## hcp Ni in P63/mmc, neutral O interstitial, 36-atom cell
PBE results
remark: doubtful
net magnetic moment of the simulation cell (spin only): 23.83 μ_B

## Cd2Zn5STe6 in R3m, Ga_Zn (site 2 of 5), 20% Ga
PBE+U results
remark: doubtful
net magnetic moment of the simulation cell (spin only): 0.113 μ_B
largest local spin magnetic moment μ_spin: 0.035 μ_B

## A-type lanthana, La_i^{0}, 30-atom cell
LDA results
remark: doubtful
net magnetic moment of the simulation cell (spin only): 0.228 μ_B
largest local spin magnetic moment μ_spin: 0.019 μ_B

## scandium aluminum nitride (Sc2AlN3) in P-3m1, V_Sc^{0} (site 3 of 3), 48-atom cell
LDA results
net magnetic moment of the simulation cell (spin only): 0.934 μ_B
largest local spin magnetic moment μ_spin: 0.080 μ_B

## Sr3CaHF7 in Amm2, neutral F vacancy (site 2 of 5), 24-atom cell
PW91 results
net magnetic moment of the simulation cell (spin only): 1 μ_B
largest local spin magnetic moment μ_spin: 0.032 μ_B

## In2PAs in P-4m2, neutral As vacancy, 32-atom cell
PBEsol results
remark: doubtful
net magnetic moment of the simulation cell (spin only): 0.224 μ_B
largest local spin magnetic moment μ_spin: 0.012 μ_B

## Li6SbBi in R-3m, Sn substituting for Bi, under -0.5% of biaxial strain in the (0001) plane ({111} on the underlying cubic axes), 1 in 4
r2SCAN+rVV10 results
remark: doubtful
net magnetic moment of the simulation cell (spin only): 0.300 μ_B
largest local spin magnetic moment μ_spin: 0.075 μ_B

## Ga4Te3Se in P3m1, Cd_Ga (site 3 of 4), 6.25% Cd
LDA results
remark: doubtful: a missing or small moment may come from starting with too little spin, or none
net magnetic moment of the simulation cell (spin only): 0.000 μ_B
largest local spin magnetic moment μ_spin: 0.000 μ_B

## aluminum gallium phosphide (AlGa3P4) in P-43m, Al_P^{0}, 32-atom cell
PBE results
remark: doubtful: the moment doesn't fit the electron count, so bands are partly filled on this k-mesh
net magnetic moment of the simulation cell (spin only): 0.883 μ_B
largest local spin magnetic moment μ_spin: 0.088 μ_B

## CuAu-ordered AlGaN2, Zn_Al, 1 in 8
r2SCAN+D3(BJ)-ATM results
remark: doubtful: the moment doesn't fit the electron count, so bands are partly filled on this k-mesh
net magnetic moment of the simulation cell (spin only): 0.661 μ_B
largest local spin magnetic moment μ_spin: 0.080 μ_B

## beta-Si3N4 in P63/m, neutral N vacancy (site 1 of 2), 28-atom cell
PBE results
net magnetic moment of the simulation cell (spin only): 1 μ_B
largest local spin magnetic moment μ_spin: 0.204 μ_B

## LaCrO3 in R-3c, neutral Li interstitial, 30-atom cell
vdW-DF results
remark: doubtful
net magnetic moment of the simulation cell (spin only): 0.149 μ_B
largest local spin magnetic moment μ_spin: 2.746 μ_B

## InSbSeTe2 in Cm, V_Sb^{0} (site 1 of 2), 30-atom cell
PBE+D3(BJ) results
remark: doubtful
net magnetic moment of the simulation cell (spin only): 0.318 μ_B
largest local spin magnetic moment μ_spin: 0.044 μ_B

## BiSbSe2Te, Cl_Se (next to 1 Bi and 2 Sb) in a sheet, 1 in 8
PBE+D3 results
remark: doubtful: the moment doesn't fit the electron count, so bands are partly filled on this k-mesh
net magnetic moment of the simulation cell (spin only): 0.562 μ_B
largest local spin magnetic moment μ_spin: 0.076 μ_B

## tin zinc selenide (SnZnSe2) in R3m, Br_Se (next to 3 Sn), 1 in 14
PBEsol+D3(BJ) results
remark: doubtful: the moment doesn't fit the electron count, so bands are partly filled on this k-mesh
net magnetic moment of the simulation cell (spin only): 0.538 μ_B
largest local spin magnetic moment μ_spin: 0.069 μ_B

## Sn2SSe in Pmn2_1, Al_Sn (next to 3 Se), 12.5% Al
rVV10 results
net magnetic moment of the simulation cell (spin only): 1 μ_B
largest local spin magnetic moment μ_spin: 0.189 μ_B